Computed values

With HSE06, we obtain for Rb5CuO2Te (#123) a calculated bandgap of 2.16 eV.
Calculations on a (1 1 0)-oriented Y4Ag3Zn surface (#123) (slab thickness = 12.6 Å) with PBEsol yield a calculated bandgap of 0.00 eV.
Calculations on the (110) surface of Zr2AsN (P4/mmm) (7.6 Å film) with r2SCAN yield a calculated bandgap of 0.00 eV.
With r2SCAN+D3(BJ), we obtain for Mg2PdGa3 (#194) a calculated bandgap of 0.00 eV.
Calculations on a slab cut parallel to the (110) plane of ScPt2In (approx. thickness 7 Å, Al instead of the outermost In) with optB86b-vdW yield a calculated bandgap of 0.00 eV.
Calculations on BaTaO3 (Pm-3m) with HSE06 yield a calculated bandgap of 0.00 eV.
With HSE06, we obtain for a (1 0 0)-oriented ScRuNiSi2 surface (#119) (slab thickness = 7.7 Å) a calculated bandgap of 0.00 eV.
Calculations on Li4CdN2 (#12) with HSE06 yield a calculated bandgap of 1.47 eV.
Calculations on Hf3RuCu2 (#123) with r2SCAN-L yield a calculated bandgap of 0.00 eV.
Calculations on Ra2SrPtO6 (#225) with HSE03 yield a calculated bandgap of 0.00 eV.
With r2SCAN50, we obtain for Ba2CN2Br2 (C2/m) a calculated bandgap of 7.64 eV.
With HSE06, we obtain for a slab cut parallel to the (311) plane of nickel disilicide (approx. thickness 15 Å, Al instead of the outermost Si) a calculated bandgap of 0.00 eV.
With HISS, we obtain for Hf3O (#182) a calculated bandgap of 0.00 eV.
Calculations on Mg8N4H3F (R-3m) with HSE06 yield a calculated bandgap of 1.76 eV.
With HSE06, we obtain for Ta3MoW2Al2 (#107) a calculated bandgap of 0.00 eV.
Calculations on SrCaZnN2 (I4mm) with HSE06 yield a calculated bandgap of 1.71 eV.